PbSc$_{8}$Si$_{7}$O$_{28}$ in Cm, treated as non-magnetic / r2SCAN0 / theoretical density 3.89 g cm⁻³